Calculated properties

C5H10N10O2 (space group P-1, no. 2) (at 0.5 GPa) was studied in DD-RSH-CAM, where its calculated direct band gap equals 7.132 eV.
Within DFT-HSE06, SrLi2O2 (space group I41/amd) is found to have a calculated direct band gap of 4.774 eV.
Zn3CdGa2N2O4 (space group P1, no. 1) (+1.5% uniaxial strain along [100], other dimensions held) was studied in DFT-r2SCAN, where its calculated direct band gap equals 1.117 eV.
Within HSE06+D3, C16H16N2S4 (space group P-1, no. 2) is found to have a calculated direct band gap of 3.025 eV.